DFT results

1. OH-terminated α-cristobalite SiO₂(101) with 4.9 OH nm⁻² as single silanols, reaction O-Si(SiCl3)Cl2* + NH3 → O-SiCl2(NH2)* + SiHCl3 (co-reactant's ligand exchange; following O-H* + Si2Cl6 → O-Si(SiCl3)Cl2* + HCl; the grafted Si is bonded to one O of the surface; SiCl3 = trichlorosilyl), 1.63 nm² supercell: r2SCAN+rVV10 (remark: not checked against measurements) reactant adsorption energy (negative if bound) -0.72 eV, E(separated products) − E(separated reactants) -0.53 eV, energy of the separated products relative to the separated reactants for the best site identified -0.87 eV, pre-desorption reaction energy E_rxn (vs. separated reactants) -1.05 eV, desorption energy of the gas-phase product 0.52 eV